Calculated properties

Mg₂O₄V in I4₁/amd by r2SCAN → E_f -2.8 eV atom⁻¹
O₄VW in Pbcn by HSE06 → E_f -2.3 eV atom⁻¹